compound & symmetry & functional & remark & energy of mixing ΔE$_{mix}$ (reference states: Zn$_{4}$SeTe$_{2}$S and Hg$_{4}$SeTe$_{2}$S, both in space group Cm) [meV atom⁻¹] \\
\hline
ordered Zn$_{0.5}$Hg$_{0.5}$Se$_{0.25}$Te$_{0.5}$S$_{0.25}$ & No. 1 & Hartree-Fock & doubtful: it includes the strain energy of another functional's geometry & 5.100 \\
ordered Zn$_{0.875}$Hg$_{0.125}$Se$_{0.25}$Te$_{0.5}$S$_{0.25}$ & No. 1 & r²SCAN & doubtful: it includes the strain energy of another functional's geometry & 1.008 \\